Computed values

r²SCAN+rVV10 gives Zr<sub>2</sub>ScTe<sub>4</sub> (C2/m) a nearest-neighbour Sc–Te distance of 2.87 Å and a nearest-neighbour Zr–Te distance of 2.87 Å. r²SCAN+rVV10 predicts that C19H15FeNO3 (P-1) has a carbon 2p occupation number per atom of 2.8, an occupied C 2p band centre relative to the VBM of -5.28 eV, an oxygen 2p occupation number per atom of 4.4 and an occupied O 2p band centre relative to the VBM of -4.27 eV. r2SCAN meta-GGA predicts that Mo<sub>3</sub>W<sub>5</sub>Ta (P-1) has an electronic DOS at the Fermi energy of 0.37 per eV per atom. r2SCAN meta-GGA predicts that Ga<sub>2</sub>Pd<sub>7</sub>Ca<sub>3</sub> (R-3m) has an orbital-resolved DOS at E<sub>F</sub> for Ca 3d (eV⁻¹ per Ca atom) of 0.23, an orbital-resolved DOS at E<sub>F</sub> for Pd 4d (eV⁻¹ per Pd atom) of 0.16, an orbital-resolved DOS at E<sub>F</sub> for Ga 4s (eV⁻¹ per Ga atom) of 0.053 and an orbital-resolved DOS at E<sub>F</sub> for Ga 4p (eV⁻¹ per Ga atom) of 0.47.